Calculated properties

Within r2SCAN+rVV10, NbO₂Br in Ama2, orthorhombic is found to have a computed band gap of 2.15 eV.

The (01-11) surface of BaGe2H in P3m1 was studied in r2SCAN+rVV10, where its specific surface energy equals 0.49 J/m².

The (001) surface of Ba₃Au₂Al₂ in Immm, orthorhombic was studied in r2SCAN, where its work function equals 2.10 eV.

Within HSE06, Na₃TlI₄ in I4/mmm, tetragonal is found to have a computed band gap of 2.88 eV.